| formula | space group | case | theory | remark | result |
|---|---|---|---|---|---|
| RbDyS2 | R-3m | Cl on S's site | HSE06 hybrid DFT | 4f levels left out | (+1/0) CTL above the VBM 3.13 eV; (+1/0) CTL below the CBM 0.06 eV |
| Cr<sub>0.25</sub>Mo<sub>0.75</sub>Te<sub>2</sub> | P6<sub>3</sub>/mmc | random-alloy phase | HSE06 hybrid DFT | - | theoretical band-gap energy 0.4 eV |
| BaAl<sub>4</sub>S<sub>7</sub> | Pmn2<sub>1</sub> | nitrogen substitutional on sulfur, Wyckoff position 4b at (0.25, 0.17, 0.03) | r2SCAN with HSE06 band edges | further charges may be stable | ZPL position for electron capture by a center of charge 0 3.18 eV; reorganization energy for electron capture by the q = 0 defect 0.79 eV; average phonon energy for electron capture in charge state 0 51 meV; S (Huang–Rhys, lower bound) for e⁻ capture at q = 0 15.6; classical barrier height E<sub>b</sub> for radiationless electron capture at defect charge 0 1.80 eV; peak photon energy emitted if electron capture by the 0 charge state is radiative 2.39 eV |
| Cu<sub>2</sub>ZnSiSe<sub>2</sub>S<sub>2</sub> | C2 | vacant zinc site, Δμ at the growth limit of lowest defect ΔH<sub>f</sub> | r2SCAN with HSE06 band edges | further charges may be stable | formation energy E<sub>f</sub> of the defect with charge -1 for a Fermi level at the top of the valence band 2.15 eV; formation energy E<sub>f</sub> of the defect with charge -2 for a Fermi level at the top of the valence band 2.53 eV |
| Li<sub>6</sub>Ho(BO<sub>3</sub>)<sub>3</sub> | P2<sub>1</sub>/c | fluorine substitutional on oxygen, Wyck. 4e, frac. coords 0.41 0.55 0.32, defect's lowest-energy growth limit | r2SCAN with HSE06 band edges | - | formation energy E<sub>f</sub> of the defect with charge +1 for a Fermi level at the top of the valence band -2.25 eV; formation energy E<sub>f</sub> of the defect with charge 0 for a Fermi level at the top of the valence band 2.79 eV; formation energy E<sub>f</sub> of the defect with charge -1 for a Fermi level at the top of the valence band 7.56 eV |
| Pr<sub>2</sub>O<sub>2</sub>Se | P-3m1 | - | r2SCAN meta-GGA | - | shortest Pr–O bond length 2.40 Å; shortest Pr–Se bond length 3.11 Å |
| Ba<sub>6</sub>Te<sub>3</sub>SeS<sub>2</sub> | C2/m | nitrogen substitutional on tellurium, 4g site at (0, 0.34, 0) | r2SCAN+rVV10 with HSE06 band edges | - | N<sub>unpaired</sub> (q = +1) 2; N<sub>unpaired</sub> (q = 0) 1; N<sub>unpaired</sub> (q = -1) 0.00 |
| CdIn<sub>4</sub>Sb<sub>4</sub>S | R3m | (11-20) surface plane, CdIn<sub>4</sub>Sb<sub>4</sub>S-terminated, with CdIn<sub>4</sub>Sb<sub>4</sub>S beneath | r2SCAN+rVV10 | - | direction-averaged surface stress (tensile positive) 0.4 N/m |
| Y0.75La0.25CoO3 | Pnma | random alloy | r2SCAN+U | - | ΔE<sub>f</sub> -2.5 eV per atom |
| KAl<sub>2</sub>Br<sub>7</sub> | P2<sub>1</sub>/c | (10-1) surface plane, terminated by a half-occupied layer of Br, with Br, a half-occupied layer of Br and AlBr beneath, from the bulk band edges | r2SCAN+rVV10 | - | ionization energy 7.6 eV |
| ZrSi<sub>2</sub>O<sub>6</sub> | C2/c | vacant oxygen site, Wyckoff position 8f (0.14, 0.5, 0.96) | r2SCAN with HSE06 band edges | further charges may be stable | (+2/0) CTL above the VBM 3.84 eV; (+2/0) CTL below the CBM 2.95 eV; (0/-1) CTL above the VBM 6.25 eV; (0/-1) CTL below the CBM 0.54 eV |
| CoSbS3 | Pnma | Sb on Co's site | r2SCAN with HSE06 band edges | further charges may be stable | N<sub>unpaired</sub> (q = +2) 0.00; N<sub>unpaired</sub> (q = +1) 1 |
| AlP0.923N0.077 | F-43m | random alloy | r2SCAN meta-GGA | - | mixing enthalpy ΔH<sub>mix</sub> 57.9 meV per atom; mixing enthalpy interaction parameter 1.632 eV per shared site; crystallographic density D<sub>x</sub> 2.41 g/cc; unit-cell volume increase over the Vegard value -0.5 % |
| Zn<sub>3</sub>BeSe<sub>4</sub> | I-42m | hole trapped by its own lattice distortion | r2SCAN meta-GGA | no self-trapped carrier was found | energy gain of the trapped state over the delocalized state 0.00 eV |
| chalcopyrite GaAlAs2 | I-42d | As vacancy | r2SCAN with HSE06 band edges | further charges may be stable | emission linewidth at 300 K for electron capture by the +1 charge state 0.36 eV |
| Bi<sub>2</sub>TeO<sub>6</sub> | P2<sub>1</sub>/c | vacant bismuth site | r2SCAN with HSE06 band edges | - | emission linewidth at 300 K for electron capture by the -2 charge state 0.72 eV |
| ZrSb2 | Pnnm | (110) surface, ending in half a plane of Sb over Sb | r2SCAN meta-GGA | - | direction-averaged surface stress (tensile positive) 0.7 N/m |
| La<sub>4</sub>Cu<sub>3</sub>MoO<sub>12</sub> | P2<sub>1</sub>/m | (001) surface plane, O-terminated, with La<sub>2</sub>MoO<sub>5</sub> beneath | r2SCAN meta-GGA | - | surface energy 0.7 J/m² |
| ordered InAs<sub>0.5</sub>P<sub>0.5</sub> | P-4m2 | carbon substitutional on phosphorus | HSE06 hybrid DFT | - | (0/-1) CTL above the VBM 0.02 eV; (0/-1) CTL below the CBM 0.86 eV |
| ordered AgIn<sub>0.5</sub>Al<sub>0.5</sub>Se<sub>2</sub> | I-4 | silicon substitutional on aluminum | HSE06 hybrid DFT | - | (+1/0) CTL above the VBM 1.59 eV; (+1/0) CTL below the CBM 0.02 eV |
| Y<sub>2</sub>(CN<sub>2</sub>)<sub>3</sub> | C2/m | nitrogen self-interstitial, in equilibrium with the host's decomposition products | r2SCAN with HSE06 band edges | - | defect formation energy with E<sub>F</sub> halfway between the VBM and CBM 4.09 eV |
| TmAgSe<sub>2</sub> | P2<sub>1</sub>2<sub>1</sub>2<sub>1</sub> | thulium self-interstitial | HSE06 hybrid DFT | From another starting structure this defect rearranged the whole cell, so a lower form exists, its energies are upper limits, and its levels may be wrong; 4f levels left out | (+3/+2) CTL above the VBM 1.53 eV; (+3/+2) CTL below the CBM 0.52 eV; (+2/+1) CTL above the VBM 1.75 eV; (+2/+1) CTL below the CBM 0.30 eV; (+1/0) CTL above the VBM 1.96 eV; (+1/0) CTL below the CBM 0.09 eV |
| C6H2Cl3OTl | C2/c | (001) surface, ending in H over Cl | r2SCAN+rVV10 | - | theoretical E<sub>gap</sub> at the surface 2.74 eV |
| HgGa<sub>4</sub>As<sub>4</sub>Se | R3m | fluorine substitutional on selenium | r2SCAN+rVV10 with HSE06 band edges | - | ZPL position for electron capture by a center of charge 0 0.77 eV; reorganization energy for electron capture by the q = 0 defect 0.23 eV; average phonon energy for electron capture in charge state 0 22 meV; S (Huang–Rhys, lower bound) for e⁻ capture at q = 0 10.5; classical barrier height E<sub>b</sub> for radiationless electron capture at defect charge 0 0.31 eV; peak photon energy emitted if electron capture by the 0 charge state is radiative 0.54 eV |